an isolated pair of neutral Co and Ni atoms, lowest electronic state found, spin-unrestricted | scalar-relativistic r2SCAN | ⟨S²⟩ at 0.25 Å: 4.01 | ⟨S²⟩ at 0.3 Å: 3.97 | ⟨S²⟩ at 0.35 Å: 0.76 | ⟨S²⟩ at 0.4 Å: 3.76 | ⟨S²⟩ at 0.45 Å: 0.75 | ⟨S²⟩ at 0.5 Å: 3.75
H-covered Pt(111) at a coverage of 3.7 H atoms/nm², starting from the clean surface, removal of one surface atom as PtH(g), surface area of 0.80 nm² per cell | RPBE//r2SCAN+rVV10 (remark: not checked against measurements; an upper bound; r2SCAN+rVV10's magnetism here may be an artefact) | ΔE_removal at the most favorable site found, with any ligands drawn from the surface: 4.96 eV
reaction [Sn(OH)4(H2O)2] + C5H8O2 ⇌ [Sn(C5H7O2)(OH)3(H2O)] + 2 H2O in aqueous solution, ligand, in any protonation state: acetylacetonate | PBE0-D3(BJ)/SMD//B3LYP-D4 with no outer waters (remark: not checked against measurements, and ωB97M-V/SMD's mean absolute error on binding constants is 8.1 log units) | decadic logarithm of Keq at 25 °C: 6.7
bare W(110) surface, reaction SiH2(NEt2)2 → SiH2(NEt2)* + NEt2* (SiH2(NEt2)2 = bis(diethylamino)silane) at a full inhibitor layer of (dimethylamino)trimethylsilane (bound by SiMe3(NMe2) → SiC5H14N* + ½ H2; 2.0 per nm²), cell footprint 1.48 nm², gas pressure set to 10 Pa | transition-state theory on optB88-vdW//r2SCAN+rVV10 (remark: not checked against measurements; from a constrained structure, not a true saddle; other bonds change too; the inhibitors move aside, over an unknown barrier; the top may be a constrained point on the way into the layer; with estimated vibrations) | lg(r_net / s⁻¹) per site, competing pathways excluded, T = 150 °C: -4.4 | lg(r_net / s⁻¹) per site, competing pathways excluded, T = 250 °C: -4.5 | lg(r_net / s⁻¹) per site, competing pathways excluded, T = 350 °C: -6.1
amorphous In2O3 (a-In2O3), O atom (neighbours In at 2.14 Å (which has 5 O), In at 2.14 Å (5 O), In at 2.15 Å (5 O), In at 2.23 Å (5 O)), pristine, quenched model 4, 1 eV broadening, energies calibrated against the measured ZnO peak | r2SCAN with half a core hole (remark: not checked against measurements; a learned potential made the glass) | O K-edge absorption cross section at the 1st of 2 peaks: 1.10 Mb | O K-edge absorption cross section at the 2nd of 2 peaks: 1.13 Mb
wurtzite ZnO co-doped with Li (16.7% of cation sites) and Sc (16.7% of cation sites), zero stress, single Zn32Li8Sc8O48 SQS, monodomain state | DFT-HSE06 (remark: not checked against measurements) | e33 piezoelectric coefficient: 2.30 C/m² | e31 piezoelectric coefficient: -0.46 C/m² | e15 piezoelectric coefficient: -0.34 C/m² | effective piezoelectric stress coefficient e31,f of a clamped film: -2.27 C/m²
CuAu-type As2GaIn, silicon substituting for indium (SiIn), In and Ga in alternate (001) planes (the real alloy is mostly random), charge +1, atom: As with 1 Si at 2.41 Å, 2 Ga at 2.55 Å and 1 In at 2.67 Å, 2.4 Å from the defect | PBEsol ΔSCF on r2SCAN geometries (remark: such values missed their lab check; one k-point can split like atoms by about 0.3 eV) | EB(As 3d) − EB(As 3d, perfect crystal): 0.55 eV
Si dangling bond (backed by two Ge and one O) with added O near the interface of HfO2/SiO2 on Si0.75Ge0.25(001) strained to Si, 0.4 Å inside Si0.75Ge0.25 from its lower (001) interface with SiO2 (interface 4) | DFT-HSE06 (remark: one site in one model; this method missed its lab check) | a_iso (73Ge, atom with the most spin, q = 0): -0.1 MHz
amorphous InGaZnO4 with 6.9 OH per nm², reaction O-TiCl3* + H2O → O-TiCl2(OH)* + HCl (co-reactant's ligand exchange; following O-H* + TiCl4 → O-TiCl3* + HCl; the grafted Ti is bonded to one O and one OH of the surface), 1.16 nm² cell | ωB97M-V//r2SCAN+rVV10 (remark: not checked against measurements; one patch of a glass that a learned potential made) | reactant adsorption energy (negative if bound): -0.82 eV | reaction energy ΔE, separated reactants → separated products: -0.03 eV | reaction energy from separated reactants to adsorbed products, before desorption: -0.38 eV | energy required to desorb the gaseous product: 0.35 eV
amorphous InGaO_x (In/Ga = 2/1), In atom (bonded to 7 O at 2.07 to 2.46 Å), undefected host, quenched structure no. 2 | r2SCAN with semicore states (remark: such values missed their lab check, which had only other elements; a learned potential made the glass) | ¹¹⁵In nuclear quadrupole coupling constant (C_Q): -298 MHz
zincblende AlP, yttrium substituting for aluminum (YAl), charge q = 0, n_def = 1×10²⁰ cm⁻³ | PBEsol (partly with r2SCAN force constants) + T-matrix and Boltzmann transport (remark: the same calculation in r2SCAN missed its lab check; from a small supercell, whose images affect the defect strongly) | lattice thermal conductivity at 300 K with a boundary scattering length of 20 nm: 9.47 W/(m K) | lattice thermal conductivity at 300 K with a boundary scattering length of 100 nm: 17.6 W/(m K) | lattice thermal conductivity at 300 K with a boundary scattering length of 1000 nm: 25.8 W/(m K)
bare silicon (001) surface with a 2×1 reconstruction, band of the Ge-H stretch of GeH bonded to three Si (one mode per cell) at the reacting site after the step GeH4(g) → GeH3* + H* (at neighbouring atoms of two dimers in one row (bare Ge and bare Ge)), in-plane cell area of 2.4 nm² | DFT-PBEsol (remark: not checked against measurements; the product may have lower forms) | infrared intensity per cell for polarization perpendicular to the surface: 14 km/mol
cation-terminated In0.5Ga0.5As(001) capped with Al2O3, O atom (bonded to 3 Al at 1.75 to 1.98 Å; 2.6 Å from the defect's centre; 5.8 Å into the amorphous Al2O3 from the interface) at an O vacancy (charge 0; 4.5 Å into the amorphous Al2O3 from the interface) in a stack | HSE06 ΔSCF (remark: atoms' shifts narrowly missed their lab check; one small model of the interface; the alloy is an ordered stand-in) | O 1s BE shift vs. the same atom without the defect: -0.36 eV
Al_i in amorphous Ni55W45, seeded in the largest open-volume sites and relaxed, site-averaged | PBEsol on r2SCAN geometries (remark: not checked against measurements; a learned potential made the glass) | solution energy relative to bulk Al: -0.49 eV
the reaction Cu(CH3CH(CH2)CH3)* + H* → Cu* + CH3CH(CH3)CH3* on Al-terminated θ-CuAl2(001) | harmonic transition-state theory on optB88-vdW//rev-vdW-DF2 (remark: the same calculation in rev-vdW-DF2 missed its lab check on barriers; a lower minimum lies just before the saddle) | log10 of the forward rate coefficient in s⁻¹ per surface site at 200 °C, for unit coverages of the reactants: 4.1 | log10 of the forward rate coefficient in s⁻¹ per surface site at 300 °C, for unit coverages of the reactants: 5.6 | log10 of the forward rate coefficient in s⁻¹ per surface site at 400 °C, for unit coverages of the reactants: 6.7
reaction Rh(CH2CHCH2)3(g) + Al(C2H5)3(g) → RhAl(s) + 5/2 CH3CHCH2(g) + 15/4 C2H4(g) | rev-vdW-DF2 (remark: this method missed its lab check, putting depositions too far uphill) | electronic energy change of the reaction, ΔE: -1.08 eV | Gibbs free energy of reaction at 200 °C and 1 bar partial pressure of each gas: -4.41 eV | Gibbs free energy of reaction at 300 °C and 1 bar partial pressure of each gas: -5.06 eV | Gibbs free energy of reaction at 400 °C and 1 bar partial pressure of each gas: -5.69 eV
Pt3Sb (I4/mmm), r2SCAN structure | LAK | ballistic conductance per unit area across the (001) plane: 0.0591 ×10¹⁵ S/m² | ballistic conductance per unit area across the (100) plane: 0.165 ×10¹⁵ S/m² | ballistic conductance per unit area across the (110) plane: 0.170 ×10¹⁵ S/m² | ballistic conductance per unit area across the (101) plane: 0.163 ×10¹⁵ S/m² | ballistic conductance per unit area across the (111) plane: 0.169 ×10¹⁵ S/m²
symmetric tilt grain boundary (1 0 11)[010] of C11b-type WSi2 | DFT-r2SCAN | shortest Si-Si contact: 2.36 Å | min. Si-W interatomic distance, d_min: 2.36 Å | shortest W-W contact: 3.07 Å
NbN (Fm-3m), in tension along [100], other stresses relaxed | RPBE (remark: not checked against measurements; in r2SCAN the structure is unstable, or nearly so, even before it's strained; earlier instabilities weren't tested) | engineering tensile strain at peak stress: 12.5 %
gas-phase reaction WO2(NH2)2 → WO2(NH2) + NH2 | PBE0-D3(BJ) | W-N bond length to the leaving ligand in the reactant: 1.938 Å | total bond order to the leaving ligand (Wiberg-Mayer analysis): 0.98 | relaxed force constant of the bond that breaks: 417 N/m | Q_Bader(L), L = leaving ligand, reactant geometry: -0.47 e | De to unrelaxed fragments: 444 kJ/mol
thermal (plasma-free) ALD of Mo on Mo(321), MoF6 + SiH4 chemistry, doses: 10 Pa for 2 s then 100 Pa for 10 s, with 5 s purges | a mean-field microkinetic model on r2SCAN+rVV10//rev-vdW-DF2 (worse than guessing on published processes) (remark: this model missed its lab check; every site acts as a step edge in the model; some by-products' volatility is assumed; self-limited growth) | net Mo GPC at 100 °C: 1.5 atoms/nm² | net Mo GPC at 300 °C: 9.4 atoms/nm² | net Mo GPC at 400 °C: 9.6 atoms/nm²
adsorbed CHNH on the Mo–Si-terminated t-MoSi2(110) surface (t = tetragonal) | rev-vdW-DF2 | d(C_ads–Si_surf), shortest: 1.88 Å | d(C_ads–Mo_surf), shortest: 2.22 Å | d(N_ads–Si_surf), shortest: 1.86 Å | d(N_ads–Mo_surf), shortest: 2.21 Å | C-H bond length of the adsorbed species: 1.09 Å | C-N bond length of the adsorbed species: 1.40 Å
wurtzite GaN (P63mc), vacancy of Ga next to a vacancy of N, charge +1, spin 1/2, about C1 symmetry, nucleus: N with 4 Ga at 1.95 Å, 2.98 Å from the atom with the most spin | DFT-HSE06 | Np↑ − Np↓ in the atom's PAW sphere: 0.027 electrons
gaseous Ru(CO)3(NH3), name: amminetricarbonylruthenium | ωB97X-D3(BJ) | zero-point vibrational energy: 1.747 eV
pair of (001) TiN electrodes separated by amorphous HfO2 and amorphous SiO2 (stack enriched in O by 1.7 atoms/nm²), Ti atom (bonded to 6 N at 1.89 to 2.28 Å; bonded to the added N; in the electrode's outer plane against the amorphous HfO2) at N on O's site (2.0 Å into the amorphous HfO2 from the electrode's outer plane) in a stack | PBEsol ΔSCF on r2SCAN geometries (remark: atoms' shifts narrowly missed their lab check; one small model of the interface) | Ti 2p3/2 core-level binding energy referenced to EF and calibrated against one experimental peak: 456.04 eV | Ti 2p XPS peak shift on the binding-energy scale, measured from the mean position inside the defect-free electrode: 0.46 eV | initial-state contribution to the Ti 2p core-level shift relative to the mean line position inside the electrode without the defect: 0.19 eV | final-state shift ΔE_final(Ti 2p) from the defect-free electrode-interior average: 0.27 eV
Si dangling bond (backed by three O) with added F near the interface of SiO2 on Si(001) (model 4), 3.3 Å into the a-SiO2 from interface 1 | HISS (remark: one site in one model; the site was built around H, so may be tight; a lower structure may be missing; not checked against measurements) | binding energy of F relative to a free F atom (positive if bound), charge state 0 before and after binding: 7.07 eV | binding energy Eb with respect to a free F atom (EF at the Si CBM, Eb > 0 if bound): 7.07 eV
gas-phase dissociative ionization e⁻ + BMe(OMe) → B(OMe) + CH3⁺ + 2 e⁻ | CCSD(T)//ωB97X-D3(BJ) (remark: not checked against measurements) | thermochemical threshold Eth(0 K): 12.08 eV
single gas-phase pair of neutral Mn and Rb atoms, Φ = V/VC, with VC the bare-nucleus Coulomb repulsion, lowest electronic state found | scalar-relativistic r2SCAN (remark: not checked against measurements) | φ(r = 2 Å): 0.000445 | φ(r = 2.2 Å): 0.000287 | φ(r = 2.4 Å): 0.000183 | φ(r = 2.6 Å): 0.000108 | φ(r = 2.8 Å): 5.71e-05 | φ(r = 3 Å): 2.65e-05
the gas-phase ion-pair formation e⁻ + AsMe2(NHMe) → AsMe2⁻ + NHMe⁺ (rearranged) + e⁻ | B2GP-PLYP-D3(BJ)//ωB97X-D3(BJ) (remark: not checked against measurements) | thermochemical threshold Eth(0 K): 8.00 eV
interstitial H near the interface of SiO2 on the polar faces of 4H-SiC, 1.0 Å into the 4H-SiC from interface 1, the Si face, (0001), of 4H-SiC against SiO2, bonded to 1 C + 1 Si at charge +1, bonded to 3 Si at charge -1, Fermi level at the VBM of 4H-SiC, against H2 molecules | HISS (remark: one site in one model; not checked against measurements) | formation energy of the +1 charge state: -0.01 eV | formation energy of the 0 charge state: 2.87 eV
face-centered cubic random alloy of composition Ag0.833Al0.167 | DFT-r2SCAN | mean Bader partial charge of Ag: -0.19 e | mean Bader partial charge of Al: 0.95 e
(0001) face of 4H-SiC with one hydrogen atom bonded to every surface silicon atom, etch step (*C)2SiF2 + HF(g) → (*C)SiF3 + *CH (HF breaking the Si-C back bond; once the site has reacted with 1 HF), simulation cell of 0.98 nm² | HSE06-D3(BJ)//r2SCAN+rVV10 (remark: not checked against measurements; on the hexagonally stacked one of this polytype's two terraces; other bonds change too) | E(product) − E(separated reactants): -0.77 eV